First-principles data

formula & symmetry & case & method & Seebeck coefficient with 10²⁰ electrons per cm³ at 600 K, with scattering in proportion to the density of states [μV/K] & Seebeck coefficient with 10²⁰ holes per cm³ at 600 K, with scattering in proportion to the density of states [μV/K] \\
\hline
hexagonal Li₄SrP₂ & P6₃/mmc, No. 194 & temperature: 600, bands: hse06, doping: 20 & Boltzmann transport with scattering in proportion to the density of states (r2SCAN's bands fitted to HSE06's, with spin-orbit coupling) & -195 & 171 \\
tetradymite-type Sb2Te2Se & R-3m & temperature: 600, doping: 20 & scattering in proportion to the density of states in r2SCAN with spin-orbit coupling & -65 & 92 \\
Na3As-type Li₃P & - & temperature: 600, doping: 20 & scattering in proportion to the density of states in r2SCAN with spin-orbit coupling & -88 & 226 \\
hexagonal LiBaP & P-6m2, No. 187 & - & scattering in proportion to the density of states in r2SCAN with spin-orbit coupling & -48 & 82 \\
monoclinic Pb₃Te₂Br₂ & C2/m, No. 12 & - & Boltzmann transport with scattering in proportion to the density of states (r2SCAN's bands fitted to HSE06's, with spin-orbit coupling) & -35 & 68 \\
orthorhombic YTeCl & Pmmn, No. 59 & temperature: 600, bands: hse06, doping: 20 & Boltzmann transport with scattering in proportion to the density of states (r2SCAN's bands fitted to HSE06's, with spin-orbit coupling) & -225 & 142 \\
hexagonal NaNbTe₂ & P6₃/mmc, No. 194 & temperature: 600, bands: hse06, doping: 20 & Boltzmann transport with scattering in proportion to the density of states (r2SCAN's bands fitted to HSE06's, with spin-orbit coupling) & -210 & 142 \\
rhombohedral Y₂SiCl₂ & R-3m, No. 166 & temperature: 600, bands: hse06, doping: 20 & Boltzmann transport with scattering in proportion to the density of states (r2SCAN's bands fitted to HSE06's, with spin-orbit coupling) & -222 & 229 \\
rhombohedral KYTe₂ & R-3m, No. 166 & temperature: 600, bands: hse06, doping: 20 & Boltzmann transport with scattering in proportion to the density of states (r2SCAN's bands fitted to HSE06's, with spin-orbit coupling) & -182 & 70 \\
rhombohedral As₂TeSe₂ & R-3m, No. 166 & temperature: 600, doping: 20 & scattering in proportion to the density of states in r2SCAN with spin-orbit coupling & -29 & 80 \\
monoclinic Hg₂O & C2/c, No. 15 & temperature: 600, doping: 20 & scattering in proportion to the density of states in r2SCAN with spin-orbit coupling & -64 & 168 \\
beta-As₂Te₃ & - & temperature: 600, doping: 20 & scattering in proportion to the density of states in r2SCAN with spin-orbit coupling & -11 & 24 \\
tetragonal Na₂PtH₄ & I4/mmm, No. 139 & temperature: 600, bands: hse06, doping: 20 & Boltzmann transport with scattering in proportion to the density of states (r2SCAN's bands fitted to HSE06's, with spin-orbit coupling) & -98 & 347 \\
trigonal SrAlSiH & P3m1, No. 156 & temperature: 600, doping: 20 & scattering in proportion to the density of states in r2SCAN with spin-orbit coupling & -198 & 118 \\
trigonal ordered Rb₀.₅Li₀.₅CdBi & P-3m1, No. 164 & temperature: 600, doping: 20 & scattering in proportion to the density of states in r2SCAN with spin-orbit coupling & -42 & -31 \\
4H-SnS2 & P63mc & temperature: 600, doping: 20 & scattering in proportion to the density of states in r2SCAN with spin-orbit coupling & -147 & 346 \\